First-principles data

Within PBEsol+SOC, LaPd3B (space group Pm-3m) (on the lattice of YbPd3B) is found to have a density of states within about 0.2 eV of the Fermi level of 0.858 states/eV per atom. IrCo$_5$ (space group P$\bar{6}$2m, No. 189) (under +2.4% shear between [1$\bar{1}$00] and [0001]) was studied in DFT-PBEsol, where its density of states within about 0.2 eV of the Fermi level equals 1.223 states/eV per atom, its spin polarisation near the Fermi level equals -8.56 %, its largest spin moment on one atom equals 1.653 μB, its energy relative to the unstrained cell equals 2.289 meV/atom and its shear stress equals 2.741 GPa.